Compound	Space group	Case	Theory	Result
Hg3Zn3S2Se4	P3m1	-	PET-MAD-S 1.6 (machine-learned potential)	cell volume per atom 25.0 Å³ per atom
K2TlInSb2	Cm	-	DFT-PBEsol	ΔHf -0.29 eV/atom
Ti2Al7	Fmmm	-	DFT (r2SCAN)	cell volume per atom 15.9 Å³ per atom
Mg2ScSbN4	Pmn21	-	GW (G0W0 from PBEsol)	calculated direct gap Eg,dir 3.504 eV
Ir2Co7Ni	P3m1	under an applied pressure of 5 GPa	r2SCAN-L	D(E) averaged from about 0.2 eV below to about 0.2 eV above EF 0.928 states/eV per atom; spin polarization near the Fermi level -30.84 %; max. atomic spin moment ms 1.748 Bohr magnetons
BaCd2P2	P-3m1	+3% equibiaxial strain in (11-20)	DFT (r2SCAN)	cell volume per atom 26.9 Å³ per atom
Ti4NbN4	I4/m	-	hybrid DFT (HSE06)	ΔHf -1.64 eV/atom
HfTiCo2B6	C2/m	-	r2SCAN+SOC	D(E) averaged from about 0.4 eV below to about 0.4 eV above EF 0.231 states/eV per atom
IrCo5	P-62m	+3.6% shear, axes [1-100] and [0001]	r2SCAN-L	D(E) averaged from about 0.2 eV below to about 0.2 eV above EF 0.948 states/eV per atom; spin polarization near the Fermi level -38.15 %; max. atomic spin moment ms 1.746 Bohr magnetons
La3Au3Bi2AsH3	R3	-	PET-MAD-S 1.6 (machine-learned potential)	cell volume per atom 21.2 Å³ per atom
tetragonal WO3	P4/nmm	+6.75% shear, axes [100] and [001]	DFT (r2SCAN)	energy relative to the unstrained structure 12.40 meV/atom; σ_shear 4.174 GPa
SeOI2	Pmmn	-	HSEsol	calculated band gap Eg 1.76 eV
FeSi5	I4/mcm	-	DFT (r2SCAN)	calculated band gap Eg 0.00 eV
TaCdCu	P4/nmm	-	optB88-vdW	D(E) averaged from about 0.2 eV below to about 0.2 eV above EF 0.573 states/eV per atom
Ni3CuSn3	Cm	-	HSE12s	D(E) averaged from about 0.2 eV below to about 0.2 eV above EF 0.328 states/eV per atom
Sr2Co4CuSb3	P-4m2	on the lattice of Sr2Rh4CuSb3	DFT-PBEsol	calculated band gap Eg 0.00 eV
TaTiRu2	P4/mmm	-	RPA@r2SCAN	ΔHf -0.58 eV/atom
VNbO4	P21/m	+6.75% shear, axes [001] and [100]	DFT (LDA)	D(E) averaged from about 0.4 eV below to about 0.4 eV above EF 0.418 states/eV per atom; spin polarization near the Fermi level 51.26 %; max. atomic spin moment ms 1.112 Bohr magnetons
Mn3TeO8	P2	-	DFT (r2SCAN)	calculated band gap Eg 0.00 eV
Cs3ReH6	Fm-3m	-	DFT-PBEsol	net magnetization 0.20 μB/atom
Pb2SiGe2	R3m	-	DFT (r2SCAN)	mass per unit volume 6.861 g/cm3; mean nearest-neighbor separation 2.595 Å; lattice parameter a 3.994 Å; unit cell dimension c 61.77 Å; mean Pb-site bond distance (CN = 4) 3.101 Å
BeMg3SeTe3	Amm2	-	DFT-PBEsol	static relative permittivity 8.2
Sn2Pb2GeSTe4	Imm2	+1% biaxial strain in the (001) plane, other dimensions held	HSE06@PBE	calculated band gap Eg 0.89 eV
C14H4Se12	P-1	-	HSEsol+SOC	calculated band gap Eg 1.61 eV